Calculated properties

PBEsol run on Cs2NbBr4I2 (I4/mmm) finished: formation energy = -1.40 eV per atom
PBEsol run on Nb3CrC2N2 (P3m1), magnetic ordering: ferromagnetic finished: formation energy = -0.72 eV per atom
PBEsol run on VWNi8 (Pmmm) finished: formation energy = -0.07 eV per atom
r2SCAN run on CoIn3 (P42/mnm), -1.6% biaxial strain in the (100) plane finished: density of states within about 0.4 eV of the Fermi level = 0.394 states/eV per atom, energy relative to the unstrained cell = 5.426 meV/atom, mean in-plane stress, positive in tension = -2.633 GPa
PBEsol run on VRh (P4/mmm) finished: density of states within about 0.2 eV of the Fermi level = 1.079 states/eV per atom, mean Fermi velocity = 4.435 10⁵ m/s, shear modulus (Hill average) = 108.4 GPa, Young's modulus (Hill average) = 285.4 GPa, elastic constant C11 = 458.0 GPa, elastic constant C12 = 118.6 GPa
PBEsol run on Ba3ZnP2O (P4/mmm), 4.5 GPa finished: volume = 27.4 Å³ per atom
LDA run on wurtzite InSb (remark: doubtful: it includes the strain energy of another functional's geometry) finished: formation energy = -0.07 eV per atom; vs experimental value: InSb (F-43m): formation enthalpy -0.1613 eV/atom (298 K)
PET-OMat-S (machine-learned potential) run on RuCo3Ni intermetallic (R3m) finished: bulk modulus = 198 GPa
MACE-MPA-0 (machine-learned potential) run on scandium telluride (Sc2Te3) (R-3c) finished: formation energy = -1.22 eV per atom
PBEsol run on Ag2MnTeO6 (R3) finished: formation energy = -1.00 eV per atom
PBEsol run on Mg2Zn3SSe4 (R3m) finished: electron effective mass = 0.13 electron masses
HSE06 run on Au3AgBi2In2 (Pmm2) finished: density of states within about 0.4 eV of the Fermi level = 0.323 states/eV per atom
PET-OMat-S (machine-learned potential) run on tantalum vanadium lead silicide (Ta4V6PbSi) (P-3m1) (remark: without LO-TO splitting) finished: highest zone-center phonon = 406 cm⁻¹
r2SCAN run on zinc telluride (ZnTe) (P42/mnm), +1.5% shear, axes [110] and [001] finished: onset of strong absorption (10 per μm) = 2.928 eV, reflectance at 589 nm = 27.52 %, refractive index at 589 nm = 3.203, extinction coefficient at 589 nm = 0.114, refractive index at 193 nm = 1.619, extinction coefficient at 193 nm = 2.468; vs experimental value: unstrained ZnTe (F-43m): refractive index 3.1 (single crystal, at 590 nm)
r2SCAN+rVV10 run on WSn2S4Se2 (P1), ordered variant in Cm finished: density of states within about 0.4 eV of the Fermi level = 0.300 states/eV per atom, energy relative to the C2/m order = -23.58 meV/atom
r2SCAN run on Zr4Co4AlSn intermetallic (C2/m) finished: volume = 16.4 Å³ per atom